1. (112̄0)-oriented CuNi₂Ru surface (R3m), t_film = 6.4 Å: HSE06 work function 4.17 eV
2. FeCoPtNi (I-4m2), (100) surface, 5.5 Å film: HSE06 work function 4.48 eV
3. (110)-oriented Cu₈Ti surface (I4/mmm), t_film = 10.9 Å: r2SCAN+D3(BJ)-ATM work function 4.48 eV
4. (100)-oriented Al₃Ru₄Mo surface (I4/mmm), t_film = 6.4 Å: HSE06 work function 4.81 eV
5. Co5NiGa6, (010) film, about 12 Å thick ({110} on the underlying cubic axes): r²SCAN (remark: doubtful) work function 4.72 eV
6. (110)-oriented In₂AuCa surface (Cmcm), t_film = 8.4 Å: PBEsol work function 3.16 eV
7. (100)-oriented Sn₅In₂ surface (Immm), t_film = 8.5 Å: LDA work function 4.07 eV
8. (110)-oriented Au₃Pt surface (Pmmm), t_film = 9.3 Å: PBEsol work function 5.50 eV